DFT results

Compound & Space group & Theory & V/N [Å³/atom] \\
\hline
tetragonal Pd$_{5}$Cu$_{3}$ & P4/mmm & r2SCAN & 13.7 \\